crystal	space group	functional	net magnetization [Bohr magnetons per atom]
AgAsK2Se4	Fddd	GGA-PBE	0.00